Calculated properties

formula  functional  remark  reaction energy E_rxn, non-interacting separate adsorbates [eV]
elementary step CH3C* → CH3* + C* on CoSi(100) with mixed Co/Si termination  RPBE//rev-vdW-DF2  not checked against measurements; the surface itself rearranges  1.08